Computed values

formula & symmetry & system & functional & remark & total (electronic + ionic) dielectric constant & observed \\
\hline
RbBrF & I4/mmm & - & PBEsol & - & 8.7 & - \\
Zn$_{3}$PCl$_{3}$ & Pm, #6 & - & PBEsol & - & 8.3 & - \\
YAgTe2 & P-421m & - & PBEsol & doubtful & 19.0 & - \\
Cs$_{2}$RbKS$_{2}$ & P$\bar{4}$m2, #115 & - & r2SCAN & - & 6.7 & - \\
Na$_{2}$CuGaF$_{6}$ & C2/m, #12 & - & r2SCAN & - & 5.0 & - \\
Cs$_{2}$AgAlCl$_{6}$ & Fm$\bar{3}$m, #225 & - & r²SCAN+D3(BJ) & - & 7.8 & - \\
Lu$_{2}$Y$_{2}$GaN$_{5}$ & R$\bar{3}$m, #166 & on the lattice of Lu2In2GaN5 & r2SCAN & - & 44.8 & - \\
CsIrSe$_{2}$ & P$\bar{3}$m1, #164 & on the lattice of CsIrS2 & r2SCAN & - & 11.1 & - \\
Sr6SnS8 & Fm-3m & - & r2SCAN & - & 10.0 & - \\
BaSrScAsO$_{6}$ & F$\bar{4}$3m, #216 & - & PBEsol & - & 26.4 & - \\
Al$_{8}$P$_{7}$As & R3m, #160 & - & PBEsol & - & 10.6 & - \\
Mg3ZnSn2O8 & R-3m & - & r2SCAN & - & 10.3 & - \\
MgGaScSe2Te2 & C2 & on the lattice of MgGaAlSe2Te2 & r2SCAN & - & 9.8 & - \\
LuBrI$_{2}$ & P2$_{1}$/m, #11 & - & r2SCAN & - & 6.3 & - \\
Ba$_{2}$OTe & P4/nmm, #129 & +1.5% shear strain between [001] and [100] & r2SCAN & - & 15.9 & - \\
Li2NaTaS4 & P-42m & +4.5% biaxial strain in the (001) plane & r2SCAN & - & 3.7 & - \\
CdSiN$_{2}$ & I$\bar{4}$2d, #122 & at 10 GPa & PBEsol & - & 10.3 & - \\
YAgSe2 & P2/m & on the lattice of YAgS2 & r2SCAN & - & 13.6 & - \\
argyrodite Li$_{6}$PO$_{5}$Br & - & on the lattice of Li6PO5Cl & r2SCAN & - & 9.0 & - \\
MgCdGe$_{2}$P$_{4}$ & I$\bar{4}$, #82 & - & PBEsol & - & 13.3 & - \\
MgIn$_{2}$SeS$_{3}$ & P1, #1 & +2.4% uniaxial strain along [100] & r2SCAN & - & 8.2 & - \\
AlRhF$_{6}$ & R$\bar{3}$, #148 & +3% uniaxial strain along [1-100], other dimensions held & PBEsol & - & 5.4 & - \\
antifluorite Li$_{2}$O & - & +4.5% shear strain between [001] and [110] & r²SCAN+D3(BJ) & - & 6.7 & unstrained Li2O (Fm-3m): static permittivity 6 (at 7-15 GHz, before irradiation, microwave cavity perturbation) \\
B8 MgTe & - & - & r2SCAN & - & 18.4 & MgTe (β, wurtzite, P63mc): static permittivity 6.1 \\